DFT results

When the (010) surface of ScNi8P2 in C2/m (no spin) is calculated with DFT-r2SCAN, the surface formation energy is 2.12 J m⁻².
When Cs2 F6 Sn1 in P-3m1 is calculated with DFT-HSE06, the calculated direct band gap is 8.01 eV, the theoretical density is 4.55 g/cc and the energy relative to competing phases is -57 meV per atom.